DFT results

RuW3O8 in Immm by DFT-PBEsol (remark: doubtful: the cell and its end members may not have kept one structure) => mixing enthalpy with respect to P42/mnm RuO2 and P42/mnm WO2 -56.97 meV/atom
RuWO4 in I41md, #109 by DFT-PBEsol (remark: doubtful: the cell and its end members may not have kept one structure) => mixing enthalpy with respect to P42/mnm RuO2 and P42/mnm WO2 -132.3 meV/atom